{"formula": "Na2MnSnS4", "sg": "I-4, #82", "case": "+2% isotropic strain within the (001) plane", "xc": "HSE06", "atomic volume [A^3/atom]": 25.9}